{"formula": "amorphous SiO2 with a surface OH density of 4.1 nm⁻²", "case": "band of the O-H stretch of hydrogen-bonded OH bonded to Si (one mode per cell) at the reacting site after the step O-H* + (O)2Hf(NEtMe)2* → (O)3Hf(NEtMe)* + HNEtMe (earlier: Hf(NEtMe)4 binds at O-H and loses NEtMe as HNEtMe, then the grafted group loses NEtMe as HNEtMe to another O-H), cell covering 1.5 square nanometres", "xc": "r2SCAN+rVV10", "remark": "not checked against measurements; one small patch, and a learned potential made the glass; the product may have lower forms", "infrared intensity per cell for polarization perpendicular to the surface [km/mol]": 4.1}
{"formula": "clean Si(001)-2×1, with its top two layers of Ge", "case": "band of the wag of AsH2 bonded to Ge (one mode per cell) at the reacting site after the step AsH3(g) → AsH2* + H* (at the two atoms of one dimer (bare Ge and bare Ge)), 2.4 nm² cell", "xc": "PBEsol", "remark": "not checked against measurements; the product may have lower forms", "infrared intensity per cell for polarization perpendicular to the surface [km/mol]": 2.2}